Crystal  Symmetry  System  Functional  Remark  RPA-calculated energy liberated on incorporation of O2 [eV per molecule]
TlGaSe2  I4/mcm  reaction: uptake_O2  the RPA on a reaction (on r2SCAN's orbitals)  -  4.40
rock-salt MnN  Fm-3m  reaction: uptake_O2  the RPA on a reaction (on r2SCAN's orbitals)  -  5.92
In2Se3  Cm  -  the RPA on a reaction (on r2SCAN's orbitals, with some energies from r2SCAN+rVV10)  with the correction of another form of a product  4.10
MoSeS  P-3m1  -  the RPA on a reaction (on r2SCAN's orbitals)  -  3.77